Simulation summary

[GGA-PBEsol] ZrNi3 (space group Pm-3m, cubic): wavenumber of the lowest-lying optical phonon at the Brillouin zone centre (negative if imaginary) = 158.4 cm-1
[GGA-PBEsol] InAl3P2As2 (space group Pmm2), +1.5% biaxial strain in the (010) plane: hole effective mass (harmonic mean over directions) = 0.231 m_0, energy relative to the unstrained structure = 4.634 meV/atom, average in-plane stress (σxx + σyy)/2 (tensile > 0) = 2.165 GPa
[PET-MAD-S 1.6 (machine-learned potential)] RuCuAl4 (space group Cmmm, orthorhombic): wavenumber of the lowest-lying optical phonon at the Brillouin zone centre (negative if imaginary) = -71.40 cm-1
[GGA-PBEsol] TaNb3As2P2 (space group Cm, monoclinic), -1% biaxial strain in the (001) plane: density of electronic states g(E) within roughly 0.2 eV on either side of the Fermi level = 0.164 states/eV per atom, energy relative to the unstrained structure = 3.141 meV/atom, average in-plane stress (σxx + σyy)/2 (tensile > 0) = -2.953 GPa
[HSE06@PBE] SiGe5N8 (space group Pm, monoclinic), +1.5% biaxial strain in the (010) plane, other dimensions held: theoretical band gap Eg = 3.6 eV
[rSCAN] NaLiTaO2 (space group Cm, monoclinic) (remark: doubtful: it includes the strain energy of another functional's geometry): formation energy per atom = -1.8 eV per atom
[GGA-PBEsol] Ba2FeTaO6 (space group P4/mmm, tetragonal), +3% biaxial strain in the (001) plane (remark: not the ground state): net magnetization = 0.4 μB/atom
[MACE-MPA-0 (machine-learned potential)] KLaNb2O6 (space group P4/mmm, tetragonal), -1% biaxial strain in the (100) plane: atomic volume = 13 Å^3/atom
[LDA] 3R-MoS2, +1% uniaxial strain along [0001]: theoretical minimum direct band gap = 1.858 eV
[PET-OMat-S (machine-learned potential)] Tl2LiInCl6 (space group P4/mmm, tetragonal): compression modulus = 20 GPa
[r²SCAN] MgZnO2 (space group R3m, rhombohedral): effective mass of electrons = 0.28 m_0
[r²SCAN] In2PAs (space group Pmn21, orthorhombic), +0.75% shear strain between [010] and [001]: energy relative to the unstrained structure = 0.123 meV/atom, tangential stress = 0.194 GPa